Compound & Space group & System & Theory & Remark & Result \\
\hline
Ti2PdNiSi4 & Pm & -3.6% uniaxial strain along [010] & r2SCAN+rVV10 & - & V/N 14 Å³/atom \\
Fe$_{2}$Sn & P$\bar{3}$m1, no. 164 & no spin & MS0 & doubtful: it includes the strain energy of another functional's geometry & total energy with respect to the ferromagnetically initialised solution 441.7 meV per Fe atom \\
Sc6ZnSe2 & P-62m & on the lattice of Sc6ZnTe2 & OFR2 & - & N(E) within ~0.2 eV of E$_{F}$ 1.321 states/eV per atom \\
Al4Si3GeO14 & R-3m & - & evGW@r2SCAN & - & strong-absorption onset (α = 10 μm⁻¹) 7.405 eV; reflectivity at 589 nm 7.048 %; index of refraction at 589 nm 1.723; optical extinction coefficient at a wavelength of 589 nm 0.000; index of refraction at 193 nm 1.924; optical extinction coefficient at a wavelength of 193 nm 0.007 \\
PdRh3Ni4As2P2 & P1 & - & PBEsol & - & ΔE$_{f}$ -0.6 eV per atom \\
Rh$_{7}$Co & Fm$\bar{3}$m, no. 225 & - & optB86b-vdW & not the ground state & V/N 13 Å³/atom \\
Al2W2O7 & C2/m & - & PBEsol & - & N(E) within ~0.4 eV of E$_{F}$ 0.234 states/eV per atom \\
PtZr$_{3}$S$_{6}$Se$_{2}$ & R$\bar{3}$m, no. 166 & - & vdW-DF2 & - & ΔE$_{f}$ -1.3 eV per atom \\
Na2MoF6 & P-31m & +1.5% biaxial strain in the (10-10) plane, other dimensions held & HSE06 & - & magnetization M 0.2 μB/atom \\
FeAlSi$_{2}$ & Cmcm, no. 63 & - & PET-OMat-S (machine-learned potential) & - & ΔE$_{f}$ -0.3 eV per atom \\
BiO$_{2}$ & P4$_{2}$/mnm, no. 136 & started as rutile & r2SCAN & - & N(E) within ~0.4 eV of E$_{F}$ 0.345 states/eV per atom \\
Sc$_{2}$Rh$_{4}$ZnAl & R$\bar{3}$m, no. 166 & on the lattice of Sc2Rh4ZnSn & HSEsol & - & N(E) within ~0.2 eV of E$_{F}$ 0.257 states/eV per atom \\
AgPb$_{2}$GaS$_{4}$ & Pmn2$_{1}$, no. 31 & - & HSE06 & - & calculated direct gap E$_{g}$,dir 2.122 eV \\
Re$_{2}$IrNi$_{3}$Ga$_{2}$ & P$\bar{4}$m2, no. 115 & on the lattice of Mn2IrNi3Ga2 & BEEF-vdW & - & N(E) within ~0.2 eV of E$_{F}$ 1.130 states/eV per atom \\
Zr$_{4}$N$_{2}$O$_{5}$ & I4cm, no. 108 & +1% biaxial strain in the (110) plane & HSE06 & - & calculated direct gap E$_{g}$,dir 3.776 eV \\
SrNi$_{2}$O$_{3}$ & Cmmm, no. 65 & - & r2SCAN & - & ΔE$_{f}$ -1.6 eV per atom \\
SrPb$_{2}$SnTe$_{3}$S & Pm, no. 6 & on the lattice of CaPb2SnTe3S & LDA & - & average electron effective mass 0.31 m₀ \\
Hf3Zr3PtPd & R3 & - & LDA & - & N(E) within ~0.2 eV of E$_{F}$ 1.179 states/eV per atom \\
VAg3 & Pm-3m & - & WC & - & single-crystal elastic constant C11 128.3 GPa; single-crystal elastic constant C12 102.6 GPa; single-crystal elastic constant C44 56.56 GPa; Poisson's ratio ν$_{H}$ in the Hill approximation 0.370; aggregate compressional wave velocity V$_{P}$ 4.067 km s⁻¹; S-wave velocity of the polycrystalline material 1.845 km s⁻¹ \\
TaIr$_{2}$Al$_{5}$ & I4/mmm, no. 139 & on the lattice of TaCo2Al5 & PET-OMat-S (machine-learned potential) & - & single-crystal elastic constant C44 135.9 GPa; Poisson's ratio ν$_{H}$ in the Hill approximation 0.288; aggregate compressional wave velocity V$_{P}$ 6.002 km s⁻¹; S-wave velocity of the polycrystalline material 3.273 km s⁻¹; elastic Debye temperature θ$_{D}$ 452.4 K \\
MnPd5 & Amm2 & +1.5% uniaxial strain along [100] & PBEsol & - & magnetization M 0.0 μB/atom \\
U$_{2}$N$_{2}$S & P$\bar{3}$m1, no. 164 & - & PBEsol & - & ΔE$_{f}$ -1.6 eV per atom \\
Hf$_{2}$PtNiSi$_{4}$ & Pm, no. 6 & - & revTPSS & doubtful: it includes the strain energy of another functional's geometry & ΔE$_{f}$ -0.7 eV per atom \\
Hf$_{2}$Ir$_{3}$Ni$_{3}$ & Pmmm, no. 47 & +0.75% biaxial strain in the (010) plane & r2SCAN & - & cell length a 3.882 Å; b lattice parameter 3.841 Å; lattice parameter c 7.618 Å; D$_{calc}$ 16.22 g cm⁻³; ⟨d$_{NN}$⟩ 2.698 Å; minimum first-shell coordination distance d$_{min}$ of Ir 2.685 Å \\